Computed values

CeN [Fm-3m] by PBEsol → a-axis lattice constant 4.988 Å, crystallographic density Dx 8.247 g/cm³, nearest-neighbor distance averaged over all atoms 2.494 Å; vs observed: a = 5.011 Å (NaCl type), density = 7.89 g/cm³ (cubic, 298 K)
SnO, isolated sheet, +1% biaxial strain in its plane by LDA → CBM depth below vacuum 3.33 eV
double perovskite MoCoBa2O6 by SCAN (remark: doubtful: the cell's symmetry or starting geometry may have kept it from a lower structure) → N(E) within ~0.2 eV of EF 0.468 states/eV per atom
In2AuNi [P2/m], -0.75% biaxial strain in the (100) plane by PBEsol → a-axis lattice constant 5.624 Å, b 4.445 Å, lattice parameter c 9.232 Å, crystallographic density Dx 10.47 g/cm³, nearest-neighbor distance averaged over all atoms 2.648 Å, shortest In–neighbor distance in the first coordination shell 2.620 Å
ordered Zr0.4Ti0.6N [R-3m], +1% biaxial strain in the (0001) plane by PBE → a-axis lattice constant 3.145 Å, lattice parameter c 37.67 Å, crystallographic density Dx 6.114 g/cm³, nearest-neighbor distance averaged over all atoms 2.189 Å, shortest Ti–neighbor distance in the first coordination shell 2.162 Å, maximum first-shell Ti–neighbour separation r_max 2.182 Å
GaLiSTe [Pm] by PET-OMat-S (machine-learned potential) (remark: doubtful: the cell's symmetry or starting geometry may have kept it from a lower structure) → lowest Γ-point phonon frequency excluding acoustic modes (imaginary reported as negative) 28.60 cm^-1
zinc blende Si0.5Sn0.5 by AM05 (remark: without LO-TO splitting) → highest optical phonon frequency at Γ 343 cm^-1
NbVLi2O6 [R3] by CHGNet 0.3.0 (machine-learned potential) → lowest Γ-point phonon frequency excluding acoustic modes (imaginary reported as negative) 151.5 cm^-1